According to G₀W₀@r2SCAN, Ga2Si2O7 (C2/c) has a calculated Eg^G₀W₀ of 7.25 eV.